[r2SCAN ΔSCF on r2SCAN+rVV10 geometries] SiO2(101) (α-cristobalite, single SiOH: 4.9 nm⁻²), O atom (in CH4AlO; bonded to H and Al; accepting an H bond from O) of the adsorbed product of the step O-AlMe2* + H2O → O-AlMe(OH)* + CH4 (earlier: AlMe3 monomer binds at O-H and loses Me as CH4), coverage 0.61 × 10¹⁴ cm⁻² (remark: its lab check passed, but had no case like this; the product may have lower forms): oxygen 1s ionisation energy referred to the adsorbate-free surface's vacuum level after calibration against a single measured line = 537.72 eV, O 1s BE shift from the substrate signal = -0.25 eV, initial-state part of BE(O 1s) − BE(substrate O 1s) = -0.81 eV, O 1s final-state shift vs. the substrate line = 0.56 eV
[r2SCAN+rVV10 on rev-vdW-DF2 geometries] bare (100) surface of TiN, ordered monolayer of the phosphonic acid C6H7O3P (R-PO(OH)2 → RPO3H* + ½ H2, R = phenyl), 3.74 × 10¹⁴ molecules/cm², 1 per cell (remark: not checked against measurements): monolayer formation energy per molecule from the uncoated substrate and the vapor (negative values favorable) = -3.73 eV, work function of the unfunctionalized surface = 2.79 eV
[transition-state theory on rev-vdW-DF2//r2SCAN+rVV10] bare Ru(0001), reaction HfI4 → HfI3* + I* at a full inhibitor layer of acetylacetone (enol) (bound by Hacac → C5H7O2* + ½ H2; 2.5 per nm²), 1.57 nm² cell, gas at 10 Pa (remark: not checked against measurements; from a constrained structure, not a true saddle; the inhibitors move aside, over an unknown barrier; with estimated vibrations): log10 of the forward rate per site in s⁻¹ at 250 °C, ignoring the reverse reaction = 3.9
[LAK + Landauer transport] the fcc Ir(111) / 1 atomic plane of hcp Ti(0001) / fcc Ir(111) junction, listed from the bottom up, matched at 16:13:16 surface cells, strained by up to 1.8%, each crystal's close-packed rows turned from the last one's by 14° then 14°, the two leads twinned (remark: the same calculation in r2SCAN missed its lab check on sharp joins of pure metals; an idealized interface; a layer is distorted or partly rebuilt): specific resistance = 1.04 fΩ m², 1 − T̄ (T̄ = mean electron transmission probability) = 66.0 %, Landauer–Büttiker conductance per unit area = 0.6350 ×10¹⁵ S/m²
[scalar-relativistic ωB97M-V] an isolated pair of neutral Ar and Ga atoms, lowest electronic state found, relative to the separate atoms (remark: not checked against measurements): interaction potential at an internuclear distance of 1.1 Å = 62.15 eV, interaction potential at an internuclear distance of 1.2 Å = 42.16 eV, interaction potential at an internuclear distance of 1.3 Å = 28.62 eV, interaction potential at an internuclear distance of 1.4 Å = 19.51 eV, interaction potential at an internuclear distance of 1.5 Å = 13.41 eV, interaction potential at an internuclear distance of 1.6 Å = 9.304 eV
[harmonic transition-state theory on rev-vdW-DF2] decomposition of surface-bound CH3N(CH3)CH2C(CH2)O to surface-bound CH3N(CH2)CH2C(CH2)O and hydrogen adatom on Cu(111) (remark: this method missed its lab check on barriers): base-10 logarithm of the forward reaction rate constant in s⁻¹ at 200 °C = 2.4, base-10 logarithm of the forward reaction rate constant in s⁻¹ at 300 °C = 4.4, base-10 logarithm of the forward reaction rate constant in s⁻¹ at 400 °C = 5.9, log10 of the backward rate constant in site⁻¹ s⁻¹ at 300 °C and unit coverages = 10.1
[r2SCAN ΔSCF on r2SCAN+rVV10 geometries] OH-terminated amorphous InGaZnO4 (6.9 OH nm⁻²), O atom (in CH4GaO; bonded to H and Ga, and to Ga of the surface) of the adsorbed product of the step O-GaMe2* + H2O → O-GaMe(OH)* + CH4 (earlier: GaMe3 binds at O-H and loses Me as CH4), coverage 0.86 × 10¹⁴ cm⁻² (remark: not checked against measurements; one small patch, and a learned potential made the glass; the surface is metastable, as it has a lower form; the product may have lower forms): O 1s binding energy shift relative to O bonded to 2 H in gas-phase H2O = -2.23 eV, O 1s binding-energy shift excluding final-state relaxation, relative to O coordinated to 2 H in gaseous H2O = 0.66 eV, O 1s BE shift due to final-state effects, referenced to O with 2 bonded H neighbors in H2O vapor = -2.89 eV
[rev-vdW-DF2] surface-bound Mo(HCl)(NH2)Cl3 on (001)-oriented, Mo/N-terminated beta-phase Mo2N (remark: this method missed its lab check): ΔE_f [Mo(s), HCl(g), NH3(g), H2(g) reference] = -6.33 eV
[PBEsol] Σ11(332)[1-10] STGB in bcc Ta (remark: not checked against measurements): work of separation of the interface = 4.63 J m-2
[optB88-vdW//rev-vdW-DF2] dissociation of adsorbed BN into adsorbed B and N on Rh(111) (remark: not checked against measurements): reaction energy with each species adsorbed separately = -0.20 eV
[PBE0-D3(BJ)//ωB97X-D3(BJ)] gaseous La(iPr-fmd), name: (N,N'-diisopropylformamidinato)lanthanum (remark: a ground state's spin is unsure): S–T gap E_triplet − E_singlet (without ZPVE) = 0.03 eV
[r2SCAN+SOC + Boltzmann transport with a constant mean free path] tetragonal BaNi2P4, at the r2SCAN equilibrium geometry (remark: the same calculation in r2SCAN missed its lab check): n_H(295 K) from the magnitude of the mean Hall coefficient = 1.27 ×10²² cm⁻³, Hall mobility per nanometre of carrier mean free path (T = 295 K) = 2.57 cm² V⁻¹ s⁻¹
[ωB97M-V/C-PCM//B3LYP-D4] cleavage of the Si–O bond by HF in water for the Si(OSiH3)(OH)2-OSiH3 cluster model of SiO2, 6 extra explicit H2O, [etchant] = 1 M, associative pathway (remark: this method missed its lab check): overall free-energy barrier ΔG‡ (25 °C, largest climb from the reactants or any earlier minimum) = 68.1 kJ mol⁻¹, log₁₀(k_TST/s⁻¹) per bond (25 °C, [etchant] = 1 M) = 0.9
[PBEsol on r2SCAN geometries] additional tungsten atom in the amorphous W2C matrix, inserted into the largest voids, then relaxed, average over sites (remark: the same calculation in r2SCAN missed its lab check; a learned potential made the glass; the glass settled further at some sites; a lower path may be missing; some hops don't start from their lowest state; single hops understate the barrier to diffusion): min E_m (single hop) = 1.97 eV, solution energy at the saddle point of the lowest-barrier hop, relative to bulk W = 2.91 eV
[ωB97M-V//ωB97X-D3(BJ)] gas-phase dissociation FeCpCl(CO)2 → FeCp(CO)2 + Cl (remark: not checked against measurements): energy required to break the bond at T = 0 K = 3.08 eV
[r2SCAN+rVV10] hydrogenated amorphous SiC with 42 atomic percent hydrogen (simulated as Si40C44H60), reaction Si-H + NH3 → Si-NH2 + H2 of one molecule with one Si-H bond, min. found across such bonds (remark: barely checked against measurements; the glass is a bond-switching model; probably about 0.2 eV too low, to judge by coupled cluster on molecules): energy of the transition state with respect to the separated reactants (free molecule and glass) = 1.03 eV